PBEsol+DMFT gives tetragonal Pt₃Ni [P4/nmm] (same cell size and shape as IrPt₃) a largest lasting moment of a d shell in the paramagnet of 0.484 μB, a largest instantaneous moment of a d shell of 1.061 μB and a mass enhancement of the quasiparticles of 1.476.
PET-MAD-S 1.6 (machine-learned potential) gives Sc2InAgSe4 [P2/m] an energy of formation of -1.28 eV/atom.
LDA gives tetragonal HgMg₂S₂Te [I4̄m2] (remark: doubtful: it includes the strain energy of another functional's geometry) an energy of formation of -0.85 eV/atom.
HSE06+D3(BJ) predicts that beta-tetrathiafulvalene (C₆H₄S₄) (at 4 GPa) has a calculated smallest direct gap of 2.202 eV.